Fe8Pt [I4/mmm], (100) surface, 4.3 Å film; HISS (remark: doubtful: it includes the strain energy of another functional's geometry); γ_surf 1.65 J m⁻²
Co2PtNi2, slab model of the (110) surface, film thickness ~7 Å, plane indexed on the ordered lattice, Mn replacing the outermost Pt atoms; hybrid DFT (HSE06) (remark: doubtful: the cells may be in different spin or electronic states, so their differences needn't come from the stated change); electronic density of states near the Fermi level (within about 0.2 eV) 0.223 states/eV per atom; spin polarization near the Fermi level -4.61 %; maximum atom-resolved spin moment 4.358 μB
Sc4Ru3Pd [P4/mmm, no. 123], point defect V_Ru^{0} (site 3 of 3), 32 atoms per supercell; r2SCAN+SOC; electronic density of states near the Fermi level (within about 0.4 eV) 0.492 states/eV per atom
CsMnF4 [P4/n, no. 85], point defect V_Mn^{0}, 24-site supercell, all Δμ = 0 relative to the elemental phases; DFT (PBEsol) (remark: doubtful: the cell, or its vacuum, may be too small for this result); energy of formation 6.56 eV